Calculated properties

1. an S vacancy with added 2 F near the interface of amorphous HfO2 on monolayer MoS2, 1.5 Å into the monolayer MoS2 from interface 1: HSE06+D3(BJ) (remark: one site in one model; includes a wider rearrangement of the stack; not checked against measurements) −ΔE for the capture of 2 free F atoms, with q = +1 before and after capture 7.48 eV
2. O vacancy with added 2 F near the interface of SiO2 on Si0.75Ge0.25(001) strained to Si, 0.4 angstroms inside the SiO2 (amorphous) from interface 1: HSE06 (remark: one site in one model; not checked against measurements) −ΔE for the capture of 2 free F atoms, with q = +2 before and after capture 11.26 eV, −ΔE for the capture of 2 free F atoms, with q = 0 before and after capture 9.84 eV, E_bind (positive = bound) referenced to 2 F atoms in vacuum, EF = EV of Si0.75Ge0.25 9.84 eV, dissociation energy into 2 free F atoms, Fermi level at midgap of Si0.75Ge0.25 9.84 eV, Eb(2 F), free-atom reference, positive if bound, EF at EC(Si0.75Ge0.25) 9.84 eV
3. O vacancy decorated with 2 F atoms in the interfacial region of Al2O3 on cation-terminated In0.5Ga0.5As(001), 0.1 Å into the In0.5Ga0.5As from interface 1, its upper cation-terminated (001) face against Al2O3: r2SCAN (remark: one site in one model; a nearby site is lower; a lower state of another sort isn't counted; not checked against measurements) −ΔE for the capture of 2 free F atoms, with q = 0 before and after capture 9.59 eV, E_bind (positive = bound) referenced to 2 F atoms in vacuum, EF = EV of In0.5Ga0.5As 9.59 eV, dissociation energy into 2 free F atoms, Fermi level at midgap of In0.5Ga0.5As 9.59 eV, Eb(2 F), free-atom reference, positive if bound, EF at EC(In0.5Ga0.5As) 9.59 eV
4. near-interface O vacancy complexed with 2 F atoms at o-Hf0.5Zr0.5O2(100)/a-SiO2, 1.9 angstroms inside the SiO2 (amorphous) from interface 1: HISS (remark: one site in one model; the defect moves or rebonds away from this site; a nearby site is lower; a lower state of another sort isn't counted; not checked against measurements) binding energy (positive if bound) relative to 2 free F atoms (Fermi level at the VBM of orthorhombic Hf0.5Zr0.5O2) 3.26 eV
5. an N vacancy with added 2 F near the interface of pseudomorphic Al0.25Ga0.75N on GaN(0001), 1.6 Å into the GaN from interface 1, the Ga face, (0001), of GaN against Al0.25Ga0.75N: HISS (remark: one site in one model; not checked against measurements) −ΔE for the capture of 2 free F atoms, with q = +1 before and after capture 8.68 eV, E_bind (positive = bound) referenced to 2 F atoms in vacuum, EF = EV of GaN 6.90 eV, dissociation energy into 2 free F atoms, Fermi level at midgap of GaN 8.68 eV, Eb(2 F), free-atom reference, positive if bound, EF at EC(GaN) 7.82 eV